Ru(acac)3 adsorbed on bare Cu(111) (coverage 0.67 per nm², intact) was studied in rev-vdW-DF2 (remark: the same calculation in r2SCAN+rVV10 missed its lab check), where its E_ads (negative for stable adsorption) equals -0.81 eV.

(CH3)3CN-precovered Mo(110) (1.7 (CH3)3CN per nm²) with adsorbed SiH4 (slab cell with a surface area of 1.75 nm²) was studied in rev-vdW-DF2 (remark: this method missed its lab check on clean surfaces; an adsorbed state may be short-lived; it may split as it lands), where its adsorption energy (negative values indicate binding) equals -2.58 eV.

AlMe2F adsorbed on α-cristobalite SiO2(101) with 4.9 single silanols per nm² (coverage 0.61 per nm², intact) was studied in rev-vdW-DF2//r²SCAN+rVV10 (remark: the same calculation in r2SCAN+rVV10 missed its lab check; counts from the monomer, though the vapour can be largely dimers), where its E_ads (negative for stable adsorption) equals -1.40 eV.

the SiH3Cl adsorption complex on Si0.5Ge0.5(100)-(2x1) at an hydrogen coverage of one atom per dimer atom (molecularly adsorbed at 0.82 per nm²) was studied in HSE06-D3//r²SCAN+rVV10 (remark: not checked against measurements; one random arrangement of the alloy), where its E_ads (negative for stable adsorption) equals -0.41 eV.

Within r²SCAN+rVV10, hexafluoroacetylacetone (enol) adsorbed on bare monoclinic HfO2(-111) (molecularly adsorbed at 0.76 per nm²) (remark: not checked against measurements; at best metastable, as a reacted form is lower in r2SCAN+rVV10) is found to have an E_ads (negative for stable adsorption) of -2.56 eV.

Within r²SCAN+rVV10//rev-vdW-DF2, Rh(Me-amd)(CO)2 adsorbed on Al/Rh-terminated RhAl(110) (Me-amd: N,N'-dimethylacetamidinate) (remark: the same calculation in rev-vdW-DF2 missed its lab check) is found to have an adsorption energy (negative values indicate binding) of -3.42 eV and a formation energy with Rh(s), CH4(g), NH3(g), H2O(g) and H2(g) as reference species of 6.96 eV.

Within optB88-vdW//rev-vdW-DF2, atomic Zn adsorbed on Rh(111) (remark: the same calculation in rev-vdW-DF2 missed its lab check) is found to have an adsorption energy (negative values indicate binding) of -1.65 eV and a formation energy against Zn(s) of -0.60 eV.

CH4(ads) on freestanding ML-MoS2 (molecularly adsorbed at 0.72 per nm²) was studied in RPBE-D3//r²SCAN+rVV10 (remark: not checked against measurements), where its E_ads (negative for stable adsorption) equals -0.15 eV.

CH4 adsorbed on bare hexagonal La2O3(0001) (molecularly adsorbed at 0.83 per nm²) was studied in rev-vdW-DF2//r²SCAN+rVV10, where its E_ads (negative for stable adsorption) equals -0.16 eV.

Within RPBE-D3//r²SCAN+rVV10, atomic Cl adsorbed on fluorinated monoclinic ZrO2(-111), with 18.0 F per nm² (coverage 0.75 per nm²) (remark: not checked against measurements; the surface is metastable, as it has a lower form) is found to have an E_ads (negative for stable adsorption) of -0.12 eV and an adsorption energy with respect to 1/2 Cl2(g) of 1.18 eV.

SiH3Cl on the Si-terminated (10-12) surface of TaSi2 was studied in rev-vdW-DF2 (remark: this method missed its lab check), where its adsorption energy (negative values indicate binding) equals -0.96 eV and its reaction energy to form it from the gases SiH4, HCl and H2 equals -1.72 eV.

Within rev-vdW-DF2//r²SCAN+rVV10, adsorbed O3 on clean InP(110) (molecularly adsorbed at 0.68 per nm²) (remark: the same calculation in r2SCAN+rVV10 missed its lab check; at best metastable, as a reacted form is lower in r2SCAN+rVV10) is found to have an E_ads (negative for stable adsorption) of -1.21 eV.

Within optB88-vdW//rev-vdW-DF2, CH2NH/CoAl(110) with mixed Al/Co termination (remark: the same calculation in rev-vdW-DF2 missed its lab check) is found to have an adsorption energy (negative values indicate binding) of -1.87 eV and a reaction energy to form it from the gases CH4, NH3 and H2 of 0.48 eV.

Within optB88-vdW//rev-vdW-DF2, HF/C54-TiSi2(131) (Si/Ti-terminated, axis convention a < b < c) (remark: the same calculation in rev-vdW-DF2 missed its lab check) is found to have an adsorption energy (negative values indicate binding) of -0.82 eV.

SiBr2I2 on the Si-terminated (110) surface of Mo3Si was studied in r²SCAN+rVV10//rev-vdW-DF2 (remark: the same calculation in rev-vdW-DF2 missed its lab check), where its adsorption energy (negative values indicate binding) equals -2.24 eV and its energy of formation from HBr(g), SiH4(g), HI(g) and H2(g) equals -5.17 eV.

H2Se on Ru(0001) bearing a (2×2) quarter layer of O at hcp sites (molecularly adsorbed at 0.99 per nm²) was studied in r²SCAN+rVV10 (remark: not checked against measurements; at best metastable, as a reacted form is lower in r2SCAN+rVV10), where its E_ads (negative for stable adsorption) equals -1.45 eV.